DFT results

Within scalar-relativistic LDA, an isolated pair of neutral Tc and Cd atoms (lowest electronic state found, classical scattering by the repulsive part of the potential, by centre-of-mass energy) (remark: not checked against measurements) is found to have a diffusion cross-section Q⁽¹⁾ at E = 100 eV of 5.03 Å², a diffusion cross-section Q⁽¹⁾ at E = 300 eV of 3.19 Å², a diffusion cross-section Q⁽¹⁾ at E = 1000 eV of 1.83 Å² and a diffusion cross-section Q⁽¹⁾ at E = 3000 eV of 1.00 Å². an isolated Na⁰–Cr⁰ atom pair (vs. Ecm, classical scattering on the repulsive part of V(r), lowest state found) was studied in scalar-relativistic r²SCAN (remark: not checked against measurements), where its diffusion cross-section Q⁽¹⁾ at E = 100 eV equals 2.85 Å², its diffusion cross-section Q⁽¹⁾ at E = 300 eV equals 1.51 Å², its diffusion cross-section Q⁽¹⁾ at E = 1000 eV equals 0.693 Å² and its diffusion cross-section Q⁽¹⁾ at E = 3000 eV equals 0.313 Å². an isolated O⁰–Ti⁰ atom pair (vs. Ecm, classical scattering on the repulsive part of V(r), lowest state found) was studied in scalar-relativistic LDA (remark: not checked against measurements), where its diffusion cross-section Q⁽¹⁾ at E = 100 eV equals 1.94 Å², its diffusion cross-section Q⁽¹⁾ at E = 300 eV equals 1.18 Å², its diffusion cross-section Q⁽¹⁾ at E = 1000 eV equals 0.569 Å² and its diffusion cross-section Q⁽¹⁾ at E = 3000 eV equals 0.232 Å². an isolated As⁰–Pb⁰ atom pair (vs. Ecm, classical scattering on the repulsive part of V(r), lowest state found) was studied in scalar-relativistic MP2 (remark: not checked against measurements), where its diffusion cross-section Q⁽¹⁾ at E = 100 eV equals 5.00 Å² and its diffusion cross-section Q⁽¹⁾ at E = 300 eV equals 3.26 Å². Within scalar-relativistic ωB97M-V, an isolated pair of neutral P and Ag atoms (lowest electronic state found, classical scattering by the repulsive part of the potential, by centre-of-mass energy) (remark: not checked against measurements) is found to have a diffusion cross-section Q⁽¹⁾ at E = 100 eV of 3.71 Å², a diffusion cross-section Q⁽¹⁾ at E = 300 eV of 2.33 Å², a diffusion cross-section Q⁽¹⁾ at E = 1000 eV of 1.21 Å² and a diffusion cross-section Q⁽¹⁾ at E = 3000 eV of 0.582 Å². Within scalar-relativistic PBE0, an isolated Li⁰–As⁰ atom pair (vs. Ecm, classical scattering on the repulsive part of V(r), lowest state found) (remark: not checked against measurements) is found to have a diffusion cross-section Q⁽¹⁾ at E = 100 eV of 1.69 Å², a diffusion cross-section Q⁽¹⁾ at E = 300 eV of 0.872 Å², a diffusion cross-section Q⁽¹⁾ at E = 1000 eV of 0.345 Å² and a diffusion cross-section Q⁽¹⁾ at E = 3000 eV of 0.130 Å². an isolated S⁰–In⁰ atom pair (vs. Ecm, classical scattering on the repulsive part of V(r), lowest state found) was studied in scalar-relativistic Hartree-Fock (remark: not checked against measurements), where its diffusion cross-section Q⁽¹⁾ at E = 100 eV equals 4.07 Å², its diffusion cross-section Q⁽¹⁾ at E = 300 eV equals 2.44 Å² and its diffusion cross-section Q⁽¹⁾ at E = 1000 eV equals 1.30 Å². Within scalar-relativistic r²SCAN, an isolated pair of neutral Ti and Hf atoms (lowest electronic state found, classical scattering by the repulsive part of the potential, by centre-of-mass energy) (remark: not checked against measurements) is found to have a diffusion cross-section Q⁽¹⁾ at E = 100 eV of 4.00 Å², a diffusion cross-section Q⁽¹⁾ at E = 300 eV of 2.56 Å², a diffusion cross-section Q⁽¹⁾ at E = 1000 eV of 1.45 Å² and a diffusion cross-section Q⁽¹⁾ at E = 3000 eV of 0.777 Å². Within scalar-relativistic Hartree-Fock, an isolated B⁰–Ar⁰ atom pair (vs. Ecm, classical scattering on the repulsive part of V(r), lowest state found) (remark: not checked against measurements) is found to have a diffusion cross-section Q⁽¹⁾ at E = 100 eV of 2.10 Å², a diffusion cross-section Q⁽¹⁾ at E = 300 eV of 1.03 Å², a diffusion cross-section Q⁽¹⁾ at E = 1000 eV of 0.395 Å² and a diffusion cross-section Q⁽¹⁾ at E = 3000 eV of 0.145 Å². an isolated Nb⁰–Tl⁰ atom pair (vs. Ecm, classical scattering on the repulsive part of V(r), lowest state found) was studied in scalar-relativistic MP2 (remark: not checked against measurements), where its diffusion cross-section Q⁽¹⁾ at E = 100 eV equals 5.62 Å². Within scalar-relativistic ωB97M-V, an isolated H⁰–He⁰ atom pair (vs. Ecm, classical scattering on the repulsive part of V(r), lowest state found) (remark: not checked against measurements; a point of its curve is missing) is found to have a diffusion cross-section Q⁽¹⁾ at E = 100 eV of 0.119 Å². Within scalar-relativistic PBE0, an isolated Ne⁰–Pb⁰ atom pair (vs. Ecm, classical scattering on the repulsive part of V(r), lowest state found) (remark: not checked against measurements) is found to have a diffusion cross-section Q⁽¹⁾ at E = 100 eV of 3.78 Å², a diffusion cross-section Q⁽¹⁾ at E = 300 eV of 2.28 Å², a diffusion cross-section Q⁽¹⁾ at E = 1000 eV of 1.16 Å² and a diffusion cross-section Q⁽¹⁾ at E = 3000 eV of 0.572 Å². an isolated Hf⁰–Pb⁰ atom pair (vs. Ecm, classical scattering on the repulsive part of V(r), lowest state found) was studied in scalar-relativistic ωB97M-V (remark: not checked against measurements), where its diffusion cross-section Q⁽¹⁾ at E = 100 eV equals 5.97 Å², its diffusion cross-section Q⁽¹⁾ at E = 300 eV equals 3.87 Å², its diffusion cross-section Q⁽¹⁾ at E = 1000 eV equals 2.26 Å² and its diffusion cross-section Q⁽¹⁾ at E = 3000 eV equals 1.32 Å². an isolated Al⁰–Sb⁰ atom pair (vs. Ecm, classical scattering on the repulsive part of V(r), lowest state found) was studied in scalar-relativistic PBE0 (remark: not checked against measurements; the basis may hold a barely bound electron too tightly), where its diffusion cross-section Q⁽¹⁾ at E = 3000 eV equals 0.565 Å². Within scalar-relativistic ωB97M-V, an isolated pair of neutral Rb and Pt atoms (lowest electronic state found, classical scattering by the repulsive part of the potential, by centre-of-mass energy) (remark: not checked against measurements) is found to have a diffusion cross-section Q⁽¹⁾ at E = 100 eV of 5.00 Å², a diffusion cross-section Q⁽¹⁾ at E = 300 eV of 3.30 Å², a diffusion cross-section Q⁽¹⁾ at E = 1000 eV of 1.91 Å² and a diffusion cross-section Q⁽¹⁾ at E = 3000 eV of 1.05 Å². an isolated Br⁰–Re⁰ atom pair (vs. Ecm, classical scattering on the repulsive part of V(r), lowest state found) was studied in scalar-relativistic PBE0 (remark: not checked against measurements), where its diffusion cross-section Q⁽¹⁾ at E = 100 eV equals 4.89 Å², its diffusion cross-section Q⁽¹⁾ at E = 300 eV equals 3.16 Å², its diffusion cross-section Q⁽¹⁾ at E = 1000 eV equals 1.78 Å² and its diffusion cross-section Q⁽¹⁾ at E = 3000 eV equals 0.989 Å².